First-principles data

According to rev-vdW-DF2, NH₂(ads) on NH-precovered Rh(111) with a NH areal density of 4.0 × 10^14 cm⁻² (surface cell area 1.01 nm²) has a nearest surface Rh distance from adsorbate N of 2.07 angstrom and a N-H bond length of the adsorbed species of 1.02 angstrom.